Computed values

## YV<sub>6</sub>Ge<sub>6</sub> (space group P6/mmm, no. 191)
DFT (r2SCAN) results
shear modulus μ: 110 GPa
Young's modulus E: 268 GPa